At the r2SCAN meta-GGA level, BaCaCuZn4Ge3 [P-4m2, no. 115] (biaxially strained by +1.5% in the (001) plane) shows a lattice strain perpendicular to the (001) planes of -1.578 %.

At the r2SCAN meta-GGA level, ordered Nb3Mo0.25W0.75 [I4/mmm, no. 139] (biaxially strained by +1% in the (001) plane) shows a lattice strain perpendicular to the (001) planes of -1.145 %.